The C-C pair (C_O–C_O) in baddeleyite-type HfO2 (charge +1, spin 1/2, on the O site with 3 Hf at a mean 2.08 Å and the O site with 3 Hf at a mean 2.08 Å, about C1 symmetry, nucleus: Hf with 6 O at 2.04 to 2.25 Å and 1 C at 2.33 Å, 3.25 Å from the atom with the most spin) was studied in PBEsol on HSE06 geometries (remark: hardly checked against measurements for such a metal; the orbital term is left out, and may be large; the isotropic part lacks core polarization), where its ¹⁷⁷Hf isotropic hyperfine parameter a_iso equals 51.5 MHz and its axial part (A∥ − A_iso)/2 of the ¹⁷⁷Hf hyperfine tensor equals 4.54 MHz.